DFT results

DFT-PBEsol gives BaMg₂AgAu in I4mm, tetragonal a formation energy per atom of -0.41 eV per atom.
DFT-r2SCAN predicts that AgScSnO₄ in I4̄, tetragonal has a formation energy per atom of -1.89 eV per atom.
SOGGA gives Cd₂Zn₃Te₅ in I4̄m2, tetragonal a formation energy per atom of -0.33 eV per atom.
r2SCAN+rVV10 gives MoV₂S₆ in R3̄, rhombohedral a formation energy per atom of -0.99 eV per atom.
PET-OMat-S (machine-learned potential) gives BaCdSn in Imm2, orthorhombic a formation energy per atom of -0.53 eV per atom.
DFT-r2SCAN predicts that CuAuHgSiSe₄ in I4̄, tetragonal has a formation energy per atom of -0.26 eV per atom.
DFT-HSE06 gives HfPdGe in P6̄m2, hexagonal (remark: doubtful: it includes the strain energy of another functional's geometry) a formation energy per atom of -0.85 eV per atom.
DFT-PBEsol predicts that MgGaAsO in Pca2₁, orthorhombic has a formation energy per atom of -1.27 eV per atom.
r2SCAN-L predicts that MgScAg₂ in Fm3̄m, cubic has a formation energy per atom of -0.22 eV per atom.
DFT-HSE06 predicts that Hf₃TiP₄ in P3m1, trigonal has a formation energy per atom of -1.40 eV per atom.
optB86b-vdW gives BaSrSb₂O₄Cl₂ in Amm2, orthorhombic a formation energy per atom of -2.33 eV per atom.
DFT-r2SCAN gives SrPt₃P in I4mm, tetragonal a formation energy per atom of -0.90 eV per atom.
DFT-r2SCAN gives HfIrGe in P-6m2 a formation energy per atom of -0.82 eV per atom.
HSE06+D3(BJ) gives HRhO2 in Pmn21 a formation energy per atom of -0.91 eV per atom.
DFT-PBEsol predicts that ZrNbAl₆ in C2/m, monoclinic has a formation energy per atom of -0.45 eV per atom.
DFT-PBEsol gives Ca₄Pt in Pm3̄m, cubic a formation energy per atom of -0.40 eV per atom.
DFT-r2SCAN gives TaNi₆Ga in P4/mmm, tetragonal a formation energy per atom of -0.34 eV per atom.
SCAN+rVV10 gives HfSiCSn in P3m1, trigonal a formation energy per atom of 0.55 eV per atom.
PET-OMat-S (machine-learned potential) gives In₂Al₅As₄P₃ in R3m, rhombohedral a formation energy per atom of -0.42 eV per atom.
DFT-PBEsol gives Ti6ZnTe2 in P-62m a formation energy per atom of -0.42 eV per atom.
MACE-MPA-0 (machine-learned potential) gives Cu₂GaScS₄ in I4̄2m, tetragonal a formation energy per atom of -0.86 eV per atom.
DFT (LDA) predicts that CdGa2SnAs4 in I-42m (remark: doubtful: it includes the strain energy of another functional's geometry) has a formation energy per atom of -0.18 eV per atom.
SevenNet-l3i5 (machine-learned potential) gives CaS₂ in Immm, orthorhombic a formation energy per atom of -1.33 eV per atom.
DFT-HSE06 predicts that TiMoPtAl in Pmmm, orthorhombic (remark: doubtful: it includes the strain energy of another functional's geometry) has a formation energy per atom of -0.72 eV per atom.